formula; symmetry; method; theoretical smallest direct gap [eV]
ordered Rb₂Se₀.₅S₂.₅; Cm; DD-RSH-CAM; 3.354